First-principles data

tantalum mononitride (P6̄2m), He bound to the Ta vacancy, most favorable of the nonequivalent Ta sites, He surrounded by 6 N and 2 Ta atoms by DFT-r2SCAN → vibrational energy ħω of He in the fixed host (lowest of three modes) 61 meV, vibrational energy ħω of He in the fixed host (middle of three modes) 61 meV, vibrational energy ħω of He in the fixed host (highest of three modes) 78 meV
titanium trialuminide (I4/mmm), He at an interstitial site (Heᵢ), most favorable position, He surrounded by 1 Ti and 4 Al atoms by DFT-r2SCAN → vibrational energy ħω of He in the fixed host (lowest of three modes) 56 meV, vibrational energy ħω of He in the fixed host (middle of three modes) 56 meV, vibrational energy ħω of He in the fixed host (highest of three modes) 106 meV